First-principles data

According to MACE-MPA-0 (machine-learned potential), intermetallic CaMgIn (Pnma) has a bulk modulus of 32 GPa.
At the SevenNet-l3i5 (machine-learned potential) level, intermetallic WAgCu (I4mm) shows a bulk modulus of 170 GPa.
At the PBEsol level, the lanthanum yttrium ruthenium silicide LaYRu2Si2 (P4mm) shows a bulk modulus of 92 GPa.
At the PET-OMat-S (machine-learned potential) level, intermetallic La2Y4Li5Ag (I4/mmm) shows a bulk modulus of 32 GPa.
According to PBEsol, the calcium lead tin oxide CaPbSn2O6 (Amm2) has a bulk modulus of 84 GPa.
At the PET-OMat-S (machine-learned potential) level, intermetallic CoPt2Cu (I4/mmm) shows a bulk modulus of 189 GPa.
According to rigid-ion Morse (force field), the barium cobalt oxide Ba2Co3O5 (Immm) (remark: doubtful: it relaxed to a cell whose proportions differ from the given one's by over 8%) has a bulk modulus of 94 GPa.
At the PBEsol level, TiBi2 (I4/mcm) shows a bulk modulus of 82 GPa.
At the HSEsol level, intermetallic YZn2Ga2 (I4/mmm) shows a bulk modulus of 88 GPa.
At the PET-MAD-S 1.6 (machine-learned potential) level, V3C2 (P4/mbm) shows a bulk modulus of 246 GPa.
At the PET-MAD-S 1.6+D3(BJ) (machine-learned potential) level, RhClI2 (C2/m) shows a bulk modulus of 23 GPa.
At the PBEsol level, Ti3Mo2C5 (C2/m) shows a bulk modulus of 310 GPa.
According to PET-OMAD-S (machine-learned potential), Ti5Se2S2 (C2/m) has a bulk modulus of 70 GPa.
According to SevenNet-0 (machine-learned potential), Ru3Sc3Ge2Si (P-62m) has a bulk modulus of 152 GPa.
At the MACE-MPA-0 (machine-learned potential) level, Fe6Co2N (I4/mmm) shows a bulk modulus of 235 GPa.
At the PET-OMAD-S (machine-learned potential) level, Zn3TeS2 (Cmc21) shows a bulk modulus of 65 GPa.